Computed values

1. Y2MnIr2 (Immm): DFT (r2SCAN) resistivity times mean free path along worst axis 24.2 ×10⁻¹⁶ Ω m²